First-principles data

When gaseous Si(nPr)F3⁻ (doublet, anion of: trifluoro(propyl)silane) is calculated with ωB97X-D3(BJ) (remark: the ion is at best metastable), the ∠(F–Si–F)_max is 163 degrees.
When a shorted capacitor of monoclinic (P21/c) Hf0.5Zr0.5O2 (001) between Si-ended CoSi2(001) electrodes (8 cation planes thick, ordered alloy, clamped to the polar phase's lattice, twofold axis a along the polar phase's long axis, fluorite-type CoSi2 strained to fit the film, abrupt single-domain model) is calculated with PBEsol on r2SCAN+rVV10 geometries (remark: not checked against measurements; the electrode is strained by up to 5.1%), the strength of the electric field in the film perpendicular to its plane is 0.0 MV/cm.
When the Cu_2 cluster on H-terminated Si$_{0.5}$Ge$_{0.5}$(100)-(2×1) (one H per dimer atom) (best structure from the search, no reaction with the substrate) is calculated with HSE06+D3(BJ)//r2SCAN+rVV10 (remark: the same calculation in r2SCAN+rVV10 missed its lab check; an atom lies within the surface; includes the cost of raising sunken adatoms to the surface; rests on an intact structure that is metastable against reacting with the surface), the E$_b$/n relative to isolated adatoms (positive = attractive) is 0.45 eV and the energy to remove one atom from the cluster as an isolated adatom is 0.89 eV.
We ran HSE06-D3(BJ)//r2SCAN+rVV10 on the reaction O-H* + Sn(NMe2)4 → O-Sn(NMe2)3* + HNMe2 (first ligand exchange) on hydroxylated (-111) surface of monoclinic HfO$_2$, bearing 2.3 terminal and 2.3 bridging OH groups per square nanometre (in-plane supercell area 1.31 nm²) (remark: not checked against measurements) and found that its E$_{ads}$ of the unreacted molecule (negative = bound) is -2.35 eV, its E(separated products) − E(separated reactants) is -2.53 eV, its reaction energy from separated reactants to separated products, best site found is -3.13 eV, its E(adsorbed products) − E(separated reactants), before desorption is -3.18 eV and its desorption energy of the volatile product is 0.65 eV.
We ran r2SCAN-D4//ωB97X-D3(BJ) on the gas-phase oxidative addition Rh(acac)(CO) + N2H4 → Rh(acac)(NH2)2(CO) (acac: acetylacetonate) (remark: the same calculation in ωB97M-V missed its lab check on transition metals' reaction enthalpies) and found that its ΔH of reaction at 298 K is -151.2 kJ mol⁻¹.
We ran optB88-vdW//r2SCAN+rVV10 on (cyclopentadienyl)tris(dimethylamido)hafnium adsorbed on a full inhibitor layer of acetic acid (bound by AcOH + OH* → C2H3O2* + H2O; 3.4 per nm²), less one molecule per cell, on amorphous SiO$_2$ with 4.1×10¹⁴ OH/cm² (in-plane cell area 1.45 nm²) (remark: not checked against measurements; one patch of a glass that a learned potential made; the slab has a lower form) and found that its energy change on adsorption of the intact molecule (negative if bound) is -1.21 eV.
When an additional gallium atom in an a-C:H matrix with 36 atomic percent hydrogen (electron chemical potential at midgap) is calculated with DD-PBE0 on r2SCAN geometries (remark: not checked against measurements; the glass is a bond-switching model; no lower charge was tried; charge or spin leaves the guest in some cells), the most stable charge state is 0.00 e.
When substitutional O in diamond cubic silicon (charge state -1, 1 unpaired electron, off-center O, resembling a vacancy-interstitial pair, phonon-carrier scattering neglected, defect concentration 1×10²⁰ cm⁻³) is calculated with r2SCAN + T-matrix and Boltzmann transport (remark: this method missed its lab check on dopants that give free carriers; leaves out scattering by the defect's spin or reorientation), the drop in κ$_{lat}$ at T = 300 K is 61 % and the Δ(1/κ) at 300 K is 9.7 m K/kW.
When molybdenum (Mo) (space group Im-3m) ((112)[-1-11] shear at a constant hydrostatic pressure of 8 GPa, other stress components relaxed, stress and strain relative to the hydrostatic state) is calculated with DFT (r2SCAN), the length of the most stretched Mo–Mo bond at 0% shear strain is 3.122 Å, the length of the most stretched Mo–Mo bond at 1.4% shear strain is 3.140 Å, the length of the most stretched Mo–Mo bond at 3.5% shear strain is 3.168 Å, the length of the most stretched Mo–Mo bond at 7% shear strain is 3.218 Å, the length of the most stretched Mo–Mo bond at 10.5% shear strain is 3.271 Å and the length of the most stretched Mo–Mo bond at 14% shear strain is 3.327 Å.
We ran harmonic transition-state theory on rev-vdW-DF2 on the reaction H2* + O* → OH* + H* on Ru(10-15) precovered with 8.9 O per nm² (1.35 nm² cell) (remark: this method missed its lab check on clean surfaces' barriers; the layer rearranges into a higher form than its reference, and a lower one may exist; the search may have missed a lower arrangement of the layer) and found that its log10 of the forward rate constant in site⁻¹ s⁻¹ at 200 °C and unit coverages is 8.9, its log10 of the forward rate constant in site⁻¹ s⁻¹ at 300 °C and unit coverages is 9.5, its log10 of the forward rate constant in site⁻¹ s⁻¹ at 400 °C and unit coverages is 9.9 and its log10 of the reverse rate constant in s⁻¹ at 300 °C, per site at unit coverages is 3.0.
When O2 adsorbed on Rh(111) precovered with 6.0 O per nm² (1.01 nm² cell) is calculated with RPBE//rev-vdW-DF2 (remark: the same calculation in rev-vdW-DF2 missed its lab check on clean surfaces), the E$_{ad}$ (negative = bound) is -0.45 eV.
We ran HSE06 on r2SCAN+rVV10 geometries on polar orthorhombic (Pca21) HfO$_2$ with Ti on 6.25% of the cation sites ((111)-oriented film at +2% epitaxial strain, biaxial, one Hf$_{30}$Ti$_2$O$_{64}$ special quasirandom structure, uniform switching through the Pbcm phase, oxygen ions passing through the cation planes) (remark: not checked against measurements) and found that its switching barrier E$_b$ is 205.0 meV per formula unit.
When Sb on Ta's site in B-Ta2O5 (space group C2/c) (with the pure elements as reservoirs) is calculated with rev-vdW-DF2 with HSE06 band edges (remark: not checked against measurements), the formation energy with the Fermi level at midgap is 5.67 eV and the thermodynamically stable charge state at E$_F$ = E$_{VBM}$ + E$_g$/2 is 0.00 e.
We ran ωB97M-V//ωB97X-D3(BJ) on the gas-phase dissociative electron attachment e⁻ + Pd(allyl)(OH) → Pd(allyl) + OH⁻ (remark: not checked against measurements) and found that its thermochemical threshold E$_{th}$(0 K) is 1.52 eV.
When an O atom (bonded to 3 In and 1 Zn; 3.42 Å from the defect) at an O vacancy (charge +2; the missing O was bonded to 4 In; nearest metals In at 2.1 Å, In at 2.3 Å, In at 2.3 Å, In at 2.6 Å and Zn at 3.0 Å) in a-InZnO (In:Zn = 1:1) is calculated with DFT (r2SCAN) (remark: not checked against measurements; a learned potential made the glass; without the cell's charged background, about 0.2 eV higher per unit of positive charge; with the core hole its sign may differ), the initial-state oxygen 1s core-electron binding energy minus its mean value in the film without defects is -0.02 eV and the defect-induced initial-state shift in the O 1s binding energy of the same atom is 0.05 eV.
We ran DFT (r2SCAN) on a single Cl-for-O substitution in a low-density model of amorphous InGaZnO$_4$ at 4.75 g/cm³ (charge -1, as a chloride ion, with two electrons trapped near it, with Cl bonded to Zn at 2.21 Å) (remark: a learned potential made the glass; the ion has left its site, so it's more like an interstitial near a neutral vacancy) and found that its highest harmonic LVM wavenumber of the defect in a rigid host is 281 cm^-1 and its AIM charge q(Cl) of that atom is -0.67 e.
When the intrinsic-type stacking fault on the (111) plane of cadmium selenide (CdSe) (space group F-43m) is calculated with PBEsol on r2SCAN geometries, the fault energy per unit area is 3.3 mJ/m².
We ran r2SCAN+rVV10 on the short-circuited TiB$_2$(0001)/Pca2_1-Hf$_{0.5}$Zr$_{0.5}$O$_2$(001)/TiB$_2$(0001) heterostructure with each electrode terminated by its Ti plane (8-cation-layer film, cation-ordered, TiB$_2$ electrodes (AlB$_2$ structure) strained to the film's lattice, monodomain, sharp interfaces, polarization referenced to the cubic fluorite phase) (remark: not checked against measurements) and found that its minimum principal strain of the electrode matched to the film (tensile positive) is -0.1 % and its higher principal misfit strain in the electrode fitted to the film (+ tensile, − compressive) is 0.2 %.
When SiMe3Cl adsorbed on bare monoclinic ZrO2(-111) (molecular adsorption, coverage 0.75 nm⁻²) is calculated with ωB97M-V//r2SCAN+rVV10 (remark: not checked against measurements; at best metastable, as a reacted form is lower in r2SCAN+rVV10), the energy of adsorption, negative when adsorption is favorable is -0.91 eV.
We ran DFT (r2SCAN) on regular O site near the interface between amorphous In$_2$O$_3$ and amorphous HfO$_2$ on top of it (1.3 Å into the amorphous In2O3 from interface 1, total charge +1, reaction: O-H → H on another O, sought towards the channel's middle) (remark: one path at one site in one model; only H's modes are counted; not checked against measurements) and found that its zero-point energy of the transition state minus that of the reactant state, with hydrogen is -0.133 eV, its ZPE correction to the forward barrier (D) is -0.094 eV, its zero-point vibrational energy correction to the reverse activation barrier, ordinary hydrogen (¹H) is -0.136 eV, its ZPE correction to the reverse activation energy (D) is -0.096 eV, its ΔZPE of reaction for H is 0.003 eV and its reaction ZPE change, products minus reactants, with D is 0.002 eV.
When an O atom (bonded to 3 Ga; 3.96 Å from the defect) at interstitial H (charge +1; as a hydroxyl; nearest metals Ga at 2.4 Å, Ga at 2.5 Å, In at 2.6 Å, In at 2.9 Å and In at 3.1 Å) in amorphous In-Ga oxide (In:Ga = 1:2) is calculated with HSE06 on r2SCAN geometries (remark: such values missed their lab check; a learned potential made the glass), the ¹⁷O quadrupole coupling C_Q (eQV_zz/h) is 6.61 MHz.
We ran r2SCAN+rVV10 on SO2 adsorbed on TiN(111), with a full layer of NH in the places of the next N (coverage 1.08 per nm², intact) (remark: an idealized termination) and found that its q$_{ads}$ (Bader, net) is -0.44 e and its change in work function on adsorption (ΔΦ) is 1.33 eV.
When the gas-phase oxidative addition Ru(C2H5)Cp(CO) + HI → RuH(C2H5)CpI(CO) is calculated with transition-state theory with Eckart tunneling on ωB97M-V//ωB97X-D3(BJ) (remark: this method missed its lab check on rates; may be far slower at low pressure), the common logarithm of the limiting high-pressure reaction probability per collision at 100 °C is -6.3, the common logarithm of the limiting high-pressure reaction probability per collision at 200 °C is -5.7, the common logarithm of the limiting high-pressure reaction probability per collision at 300 °C is -5.3 and the common logarithm of the limiting high-pressure reaction probability per collision at 400 °C is -5.0.
We ran r2SCAN+rVV10//rev-vdW-DF2 on the decomposition of TiF$_3$* to TiF$_2$* + F* over silicon-terminated C54 TiSi$_2$(111) with additional preadsorbed silicon (8.8 atoms/nm²) (slab cell with a surface area of 1.36 nm²) (remark: this method puts whole depositions too far uphill) and found that its energy change of the surface reaction, each species adsorbed on its own is -0.20 eV.